First-principles data

With PET-MAD-S 1.6 (machine-learned potential), we obtain for a two-dimensional crystal of carbon (in-plane uniaxial ε = +2%, ⊥ shortest lattice translation) a strain-induced change in total energy of 9.241 meV per atom and a uniaxial stress (tension positive) of 5.638 N/m.
With PBE+U, we obtain for VTiMn$_{2}$O$_{6}$ in P$\bar{1}$, triclinic a magnetic moment per atom of 0.0 Bohr magnetons per atom.
Calculations on FeTa$_{2}$Sc in P4/mmm, tetragonal with SevenNet-l3i5 (machine-learned potential) yield a C$_{44}$ of 24.82 GPa, a ν (Hill average) of 0.424, an aggregate compressional wave velocity V$_{P}$ of 4.002 km s⁻¹, a polycrystalline shear wave velocity of 1.454 km s⁻¹ and an elastic-constant Debye temperature T$_{D}$ of 189.1 K.
Calculations on AlGaIn2O6 in P-6m2 with r²SCAN (remark: doubtful: it includes the strain energy of another functional's geometry) yield an enthalpy of formation of -2.2 eV/atom.